Simulation summary

1. AgTe2Se (I4/mmm): r2SCAN+rVV10 nearest neighbours (Ag–Te) 2.89 Å, nearest neighbours (Te–Se) 2.89 Å
2. Y4C7 (P21/c): r²SCAN mean electron mass 0.93 electron masses